First-principles data

- TiZn3O5 [No. 29]: DFT (r2SCAN) atomic volume 11 Å3/atom